Computed values

Task: estimate the r2SCAN result for BaCmSi₄N₇ (P6₃mc).
Answer: dNN(Si–N) 1.70 Å, closest curium–nitrogen separation 2.38 Å and dNN(Ba–N) 3.01 Å

Q: What does r2SCAN+rVV10 give for Ba₆Bi₂AsSe (P2₁/c)?
A: The enthalpy of formation is -1.37 eV/atom.

Task: estimate the r2SCAN result for TaFeGe (Pnma) (remark: metallic, and in good metals electrons carry most of the heat).
Answer: B/G ratio 2.13, longitudinal speed of sound 5.05 km/s, shear sound velocity 2.71 km/s, average speed of sound 3.03 km/s, Debye temperature θD 370 K and κph,min 0.98 W/m·K

Task: estimate the r2SCAN shifted to the HSE06 gap result for wurtz-stannite Cu₂HgSiS₄.
Answer: long-wavelength refractive index 2.67, high-frequency dielectric constant 7.12, n(589 nm) 2.93, optical birefringence (λ → ∞) 0.104, birefringence value (Δn) at λ = 589 nm 0.200 and photon energy hν at the 1 per micron onset of direct absorption 1.74 eV

Task: estimate the r2SCAN result for ScRh₂Sn (P4/mmm).
Answer: optical absorption per unit volume of a small spherical particle in water between 400 and 700 nm 15 μm²/μm³ and optical absorption per unit volume of a small spherical particle in water between 700 and 1350 nm 5.7 μm²/μm³

Task: estimate the r2SCAN result for Y₃Mg₃CuGaAl (P-6).
Answer: atomic volume 22.5 Å³ per atom

Task: estimate the r2SCAN result for BaPtZn₂Ge (I4mm).
Answer: L* 82, CIELAB a* -4, yellowness (b*) 2 and C*ab 5

Q: What does r2SCAN give for cubic Laves phase PrMg₂?
A: The Pr 5d PDOS at EF (states/eV/Pr atom) is 1.88.

Q: What does r2SCAN give for Mg₂Ir₃Zn (P6₃/mmc)?
A: The Ir spin moment magnitude (with SOC) is 0.00 μB.

Q: What does r2SCAN shifted to the HSE06 gap give for LiCe₂N₃ (Immm)?
A: The computed absorption onset relative to the band gap is 0.54 eV, the photon energy hν at the 10 per micron onset of direct absorption is 2.73 eV, the absorption coefficient at 589 nm from direct transitions is 0.00 per μm and the theoretical maximum power conversion efficiency of a 0.5 μm thick solar cell from direct absorption is 9.5 %.

Q: What does r2SCAN give for MgIr₂Ga (P4/mmm)?
A: The Ir 5d PDOS at EF (states/eV/Ir atom) is 0.27, the Ga 4s PDOS at EF (states/eV/Ga atom) is 0.013 and the Ga 4p PDOS at EF (states/eV/Ga atom) is 0.14.

Task: estimate the r2SCAN result for Sc5NiAu4 (P4/mmm).
Answer: B0 116 GPa

Q: What does r2SCAN+rVV10 shifted to the HSE06 gap give for Cs₃US₄ (P2/c)?
A: The long-wavelength refractive index is 2.08, the high-frequency dielectric constant is 4.34, the n(589 nm) is 2.21, the optical birefringence (λ → ∞) is 0.075, the birefringence value (Δn) at λ = 589 nm is 0.114 and the photon energy hν at the 1 per micron onset of direct absorption is 2.92 eV.

Task: estimate the r2SCAN result for LaZr2Sn (Cmcm).
Answer: logarithmic volume derivative of the magnetic moment -1.57 and inverse volume compressibility 66.1 GPa

Q: What does r2SCAN give for VMoSi₄ (C2/m)?
A: The B0 is 202 GPa.

Q: What does r2SCAN+U+rVV10 give for KLiMnBr₆ (P312)?
A: The m(Mn) is 3.57 μB and the m(Br) is -0.09 μB.